Simulation summary

an unsupported (101) nanosheet comprising 6 cationic layers of t-HfO2 (P42/nmc) (indexed on a 3.6 × 3.6 × 5.2 Å cell, with 2 H2O taken up on each face, doped with 2 Y for Hf and 1 O vacancy per 45 Å² cell, dopants in the second cation layer at the face with the lower vacuum level before doping) was studied in r²SCAN+rVV10 (remark: not checked against measurements), where its solution energy (taking up bixbyite Y2O3 and giving off monoclinic HfO2) equals -0.382 eV per Y.